vdW-DF2 run on Ga2ScLa3Te9 in P31m, No. 157 (remark: doubtful: it includes the strain energy of another functional's geometry) finished: enthalpy of mixing ΔH_mix from the P3m1 end members LaScTe3 and LaGaTe3 = 8.946 meV atom⁻¹